* LaAmI4 in C2/c: r2SCAN+rVV10 calculated band gap 0.41 eV
* La4Ga6O15 in Ima2: HSE06 calculated band gap 4.73 eV
* Rb₂PrNpO₆ (rubidium praseodymium neptunium oxide) in Fm-3m: HSE06 (remark: 4f levels left out) calculated band gap 3.17 eV
* Rb₅N₂I₄ in P2/m: HSE06 calculated band gap 1.63 eV
* Cs₆RaCl₈ (cesium radium chloride) in Fm-3m: HSE06 calculated band gap 6.22 eV
* C₉H₁₁N₃O₂S in P-1: r2SCAN+rVV10 calculated band gap 2.54 eV
* Sr₂N₂Br in C2/c: HSE06 calculated band gap 0.98 eV
* CoGaRhO₄ (cobalt gallium rhodium oxide) in P4₁22: HSE06 calculated band gap 3.51 eV
* C7H16N2O4 in P21: r2SCAN+rVV10 calculated band gap 5.24 eV
* Ca₂Ge₃O₈ in C2/m: HSE06 calculated band gap 5.06 eV
* Sc₂FeInC (scandium iron indium carbide) in P4/mmm: r²SCAN calculated band gap 0.00 eV
* Sr₃Sn₄Sb (strontium tin antimonide) in I4/mcm: HSE06 calculated band gap 0.00 eV
* Ca8PtN4 in F-43m: HSE06 calculated band gap 0.77 eV
* MgAl2 in I41/amd: r²SCAN calculated band gap 0.00 eV
* KNaCoBr₄ (potassium sodium cobalt bromide) in P2₁/m: r2SCAN+U+rVV10 calculated band gap 3.27 eV
* C₁₀H₈MnO₆ in C2/c: HSE06 calculated band gap 3.34 eV